Calculated properties

Crystal	Symmetry	Case	Theory	Remark	Isotropic ²⁹Si hyperfine coupling a [MHz]	Axial ²⁹Si hyperfine coupling b (A∥ = a + 2b) [MHz]
4H-SiC	P63mc	B on Si's site next to Mg on Si's site, 4H polytype, charge -2, spin 1/2, on the quasi-cubic site of Si and the quasi-cubic site of Si, about C1 symmetry, nucleus: Si with 4 C at 1.87 to 1.91 Å, 1.88 Å from the atom with the most spin	DD-PBE0 on HSE06 geometries	the isotropic part lacks core polarization	26.8	0.88